* OsAl (Pm-3m), freestanding 0.75-nm-thick (100)-oriented thin film, 5 atomic layers, both faces Al-terminated, 300 K, current along [010]: PBEsol + non-self-consistent spin-orbit coupling on rescaled r2SCAN geometries (remark: not checked against measurements) ballistic-limit G/W 5.74 G₀/nm, ballistic conductance per unit cross-sectional area 0.594 ×10¹⁵ S/m², ballistic conductance per area normalized to the bulk value 0.490, fraction of bulk conductivity at the same constant scattering time 0.443
* formation of neutral [Cr(C3H2O4)(OH)(H2O)3] and H⁺ from the [Cr(C3H2O4)(H2O)4]⁺ cation in water, ligand, in any protonation state: malonate: ωB97M-V/SMD//B3LYP-D4 with 12 explicit outer waters (remark: this method missed its lab check; the method's mean absolute error on like measurements is 1.6 log units) acidity constant pK_a at 25 °C 6.5, standard-state reaction Gibbs free energy (25 °C) 36.9 kJ mol⁻¹
* amorphous indium-zinc oxide (2:1 In:Zn), In atom (bonded to 6 O; 2.81 Å from the defect) at an O vacancy holding two H (charge 0; as two H on metals; the missing O was bonded to 4 In; nearest metals In at 1.9 Å, In at 2.1 Å, In at 2.4 Å, In at 2.6 Å and In at 3.4 Å): r2SCAN (remark: not checked against measurements; a learned potential made the glass; with the core hole its sign may differ) initial-state ΔBE(In 1s) vs. the In mean in the defect-free film 0.04 eV, In 1s binding energy shift in the initial-state approximation, relative to the same atom without the defect 0.11 eV
* diffusion of the B interstitial or interstitialcy along the Σ9 (221)[1-10] symmetric tilt grain boundary in diamond-cubic Si, charge 0: r2SCAN (remark: not checked against measurements; a filled level lies in the conduction band, so the defect's own charge may not be the cell's) excess migration barrier over bulk for the easiest direction 0.81 eV, migration barrier in the easiest direction minus the bulk's, plus the segregation energy -0.22 eV
* silicon carbide (F-43m), vanadium on the silicon sublattice at the Si-core 90° Shockley partial dislocation, Burgers vector 1/6⟨112⟩, line along ⟨110⟩, glide plane (111), core structure: glide set, with the double-period reconstruction, one defect per 12.3 Å of line: r2SCAN (remark: this method missed its lab check in Si) defect–dislocation interaction energy at E_F = E_g/2 above the VBM, attraction counted as positive, charge 0 at the core and +1 in bulk 0.64 eV, dislocation binding energy of the defect with charge +1, positive if attractive 0.60 eV, dislocation binding energy of the defect with charge 0, positive if attractive 0.85 eV
* α-alumina (R-3c), Ga–C complex (Ga_Al–C_Al), charge +2, spin 1/2, about C1 symmetry, nucleus: Al with 6 O at 1.86 to 2.02 Å, 2.02 Å from the atom with the most spin: DD-PBE0 on HSE06 geometries ²⁷Al quadrupolar coupling constant 4.75 MHz, local spin population from Voronoi analysis -0.005 electrons
* hafnon (hafnium silicate), Hf-site Sb (Sb_Hf), net spin 1 μB at charge 0 and 0 μB at charge -1: HSE06 (remark: one charge is never the lowest (negative U)) (-/0) acceptor level above the valence band 3.15 eV, (-/0) acceptor level below the conduction band 4.09 eV
* homogeneous gas reaction SiH3N(CH3)2 + GeH2 → CH3N(CH3)SiH2GeH3 (bond insertion): ωB97X-D3(BJ) ΔS‡ (298 K, 1 bar, singlet path, relative to separated reactants) -165.6 J/(mol K), ZPVE correction to ΔH‡ (singlet path, separated-reactant reference) 10.5 kJ mol⁻¹
* Pd_5 cluster on the clean wurtzite ZnO(10-10) surface, unreacted with the surface: rev-vdW-DF2 (remark: the same calculation in r2SCAN+rVV10 missed its lab check; the flat form isn't level) relative energy of the upright or heaped isomer with respect to the flat-lying isomer -0.04 eV
* fluorinated m-ZrO2(001), 7.5 F nm⁻² in bridging sites, recoil ejection of O from the surface, kick along the outward normal to the O atom, which has 3 O-Zr bonds to the surface and lies 1.75 Å below the highest atom, 1.07 nm² cell at 0 K, one trajectory after a recoil of 12.27 eV: r2SCAN molecular dynamics pull-back force on O at 4.48 fs 2.38 eV/Å, pull-back force on O at 9.2 fs 3.66 eV/Å, pull-back force on O at 13.49 fs 4.95 eV/Å, pull-back force on O at 19.48 fs 2.97 eV/Å, pull-back force on O at 26.56 fs 2.60 eV/Å, pull-back force on O at 33.38 fs 2.29 eV/Å
* amorphous indium-gallium oxide (1:5 In:Ga), H atom (neighbours Ga at 1.66 Å (which has 4 O), Ga at 1.99 Å (4 O); nearest O at 2.37 and 2.43 Å) at an O vacancy holding one H (charge 0; as H on metal; the missing O was bonded to 4 Ga; nearest metals Ga at 1.9 Å, Ga at 2.1 Å, Ga at 2.5 Å, Ga at 2.5 Å and Ga at 2.6 Å): HSE06 on r2SCAN geometries (remark: a learned potential made the glass; it may ionize in a larger cell; this form is never the stable one in HSE06) local s spin magnetization inside the PAW sphere 0.023 electrons
* Pd_n cluster (n = 5) on silylated α-cristobalite SiO2(101) (OSiMe3 coverage 2.4 nm⁻², OH coverage 2.4 nm⁻²), lowest form found, unreacted with the surface: r2SCAN+rVV10 (remark: this method missed its lab check; an atom lies within the surface) per-atom atomization energy of the supported cluster, to free atoms and the bare surface 2.54 eV